| Formula | Symmetry | Method | Surface formation energy [J m-2] |
|---|---|---|---|
| (112) famatinite Cu$_{3}$SbS$_{4}$ surface | I$\bar{4}$2m | r2SCAN | 0.3 |